Computed values

Mg2Hf5Zr3Zn2 (#44) by HSEsol => calculated band gap Eg 0.00 eV
YNi3Cu2 (#191), (0001) in-plane biaxial strain of +1.5% by MACE-MPA-0 (machine-learned potential) => average volume per atom 14.5 Å3/atom